DFT results

* orthorhombic BiInCdMg (Pmmm, orthorhombic), ε_[001] = -1.6%, uniaxial: MACE-MPA-0 (machine-learned potential) (remark: doubtful: it relaxed to a cell whose proportions differ from the given one's by over 8%; without LO-TO splitting) maximum zone-center phonon frequency (no LO-TO splitting) 151 cm-1
* tetragonal Ga2ScYN4 (P4mm, tetragonal), using the YScIn2N4 cell parameters: r²SCAN (remark: without LO-TO splitting) maximum zone-center phonon frequency (no LO-TO splitting) 711 cm-1
* tetragonal CuH4WNS4 (I-4, tetragonal): r2SCAN+D3(BJ) (remark: without LO-TO splitting) maximum zone-center phonon frequency (no LO-TO splitting) 3395 cm-1
* monoclinic BeP (C2/m, monoclinic): r²SCAN (remark: without LO-TO splitting) maximum zone-center phonon frequency (no LO-TO splitting) 637 cm-1
* tetragonal Lu2SrS2H4 (I4/mmm, tetragonal), ε_[100] = +1%, uniaxial: GGA-PBEsol (remark: without LO-TO splitting) maximum zone-center phonon frequency (no LO-TO splitting) 1095 cm-1
* monoclinic GaAlTe3 (Cc, monoclinic), biaxially strained by +1% in the (100) plane: PET-OMat-S (machine-learned potential) (remark: without LO-TO splitting) maximum zone-center phonon frequency (no LO-TO splitting) 321 cm-1
* BaCaMgTe3 (Cmcm), -1.5% biaxial strain in the (100) plane: GGA-PBEsol (remark: without LO-TO splitting) maximum zone-center phonon frequency (no LO-TO splitting) 277 cm-1
* cubic antiperovskite Ca3GeO (Pm-3m), +0.75% uniaxial strain along [001]: r²SCAN (remark: without LO-TO splitting) maximum zone-center phonon frequency (no LO-TO splitting) 349 cm-1
* TaP4 (C2/c): PET-MAD-S 1.6 (machine-learned potential) (remark: without LO-TO splitting) maximum zone-center phonon frequency (no LO-TO splitting) 494 cm-1
* tetragonal PbGeTe4 (I422, tetragonal), biaxially strained by -0.5% in the (001) plane: HSE (remark: without LO-TO splitting) maximum zone-center phonon frequency (no LO-TO splitting) 186 cm-1
* AuPd (Pmmn): PET-OMAD-S (machine-learned potential) (remark: without LO-TO splitting) maximum zone-center phonon frequency (no LO-TO splitting) 194 cm-1
* trigonal Ni2LaMgP2 (P-3m1, trigonal), biaxially strained by -0.5% in the (11-20) plane: r²SCAN (remark: without LO-TO splitting) maximum zone-center phonon frequency (no LO-TO splitting) 320 cm-1